Calculated properties

formula & space group & theory & density of states within about 0.2 eV of the Fermi level [states/eV per atom] & spin polarisation near the Fermi level [%] & largest spin moment on one atom [μB] \\
\hline
tetragonal PrRhSi & P4/nmm, #129 & PBEsol+U & 4.248 & 25.17 & 0.488 \\